First-principles data

[DFT (r2SCAN)] tetragonal Cs2TcCl4I2 (space group I4/mmm, no. 139), neutral Tc vacancy defect, 36 atoms/cell: average outward relaxation of the first-neighbor shell around the defect = 0.268 angstrom, greatest distance moved by any host atom = 1.670 angstrom